Simulation summary

formula, space group, method, result
intermetallic HfTa₂Ga₂, No. 127, r2SCAN meta-GGA, principal EFG component Vzz at the Hf site -2.61 ×10²¹ V/m²; electric field gradient asymmetry η at the hafnium nucleus 0.00; magnitude of the Hf quadrupole coupling constant 213 MHz; highest-frequency Hf NQR line 45.6 MHz; principal EFG component Vzz at the Ta site -6.53 ×10²¹ V/m²; electric field gradient asymmetry η at the tantalum nucleus 0.43
intermetallic V₆CoSn, No. 200, r2SCAN meta-GGA, principal EFG component Vzz at the V site 3.10 ×10²¹ V/m²; electric field gradient asymmetry η at the vanadium nucleus 0.92; magnitude of the V quadrupole coupling constant 3.89 MHz; highest-frequency V NQR line 0.759 MHz; principal EFG component Vzz at the Co site 1.23 ×10²¹ V/m²; electric field gradient asymmetry η at the cobalt nucleus 0.31
C₆H₅Br₃Se, No. 15, r2SCAN+rVV10, principal EFG component Vzz at the Se site -27.4 ×10²¹ V/m²; electric field gradient asymmetry η at the selenium nucleus 0.29
thallium cerium bromide Tl₂CeBr₆, No. 148, r2SCAN+rVV10, principal EFG component Vzz at the Tl site 5.07 ×10²¹ V/m²; electric field gradient asymmetry η at the thallium nucleus 0.00; principal EFG component Vzz at the Ce site 4.89 ×10²¹ V/m²; electric field gradient asymmetry η at the cerium nucleus 0.00; principal EFG component Vzz at the Br site 3.65 ×10²¹ V/m²; electric field gradient asymmetry η at the bromine nucleus 0.28
wurtzite Ge₀.₅Si₀.₅, -, r2SCAN meta-GGA, principal EFG component Vzz at the Ge site 1.02 ×10²¹ V/m²; electric field gradient asymmetry η at the germanium nucleus 0.00; magnitude of the Ge quadrupole coupling constant 4.82 MHz; highest-frequency Ge NQR line 0.803 MHz; principal EFG component Vzz at the Si site 0.37 ×10²¹ V/m²; electric field gradient asymmetry η at the silicon nucleus 0.00
zirconium titanium carbide ZrTi₂C₂, No. 166, r2SCAN meta-GGA, principal EFG component Vzz at the Zr site -0.52 ×10²¹ V/m²; electric field gradient asymmetry η at the zirconium nucleus 0.00; magnitude of the Zr quadrupole coupling constant 2.21 MHz; highest-frequency Zr NQR line 0.662 MHz; principal EFG component Vzz at the Ti site 1.75 ×10²¹ V/m²; electric field gradient asymmetry η at the titanium nucleus 0.00
TlSr2YBr8, P2/m, r2SCAN+rVV10, principal EFG component Vzz at the Y site 3.87 ×10²¹ V/m²; electric field gradient asymmetry η at the yttrium nucleus 0.08
lithium actinium uranium oxide LiAcUO₅, No. 15, r2SCAN meta-GGA, principal EFG component Vzz at the Li site 0.09 ×10²¹ V/m²; electric field gradient asymmetry η at the lithium nucleus 0.39; magnitude of the Li quadrupole coupling constant 0.087 MHz; highest-frequency Li NQR line 0.045 MHz; principal EFG component Vzz at the Ac site 65.2 ×10²¹ V/m²; electric field gradient asymmetry η at the actinium nucleus 0.02
Rb₃Na(CO₃)₂, No. 164, r2SCAN meta-GGA, principal EFG component Vzz at the O site -12.9 ×10²¹ V/m²; electric field gradient asymmetry η at the oxygen nucleus 0.90; magnitude of the O quadrupole coupling constant 7.96 MHz; highest-frequency O NQR line 2.14 MHz
iridium palladium germanide IrPdGe₂, No. 31, r2SCAN meta-GGA, principal EFG component Vzz at the Pd site 5.43 ×10²¹ V/m²; electric field gradient asymmetry η at the palladium nucleus 0.64; magnitude of the Pd quadrupole coupling constant 86.7 MHz; highest-frequency Pd NQR line 24.3 MHz
rubidium potassium copper arsenide RbK₃Cu₂As₂, No. 6, r2SCAN+rVV10, principal EFG component Vzz at the Rb site -3.80 ×10²¹ V/m²; electric field gradient asymmetry η at the rubidium nucleus 0.20; magnitude of the Rb quadrupole coupling constant 12.3 MHz; highest-frequency Rb NQR line 6.18 MHz; principal EFG component Vzz at the Cu site -8.95 ×10²¹ V/m²; electric field gradient asymmetry η at the copper nucleus 0.02
C₈H₆EuNO₈, No. 2, r2SCAN+rVV10, principal EFG component Vzz at the N site 4.72 ×10²¹ V/m²; electric field gradient asymmetry η at the nitrogen nucleus 0.18; magnitude of the N quadrupole coupling constant 2.33 MHz; highest-frequency N NQR line 1.85 MHz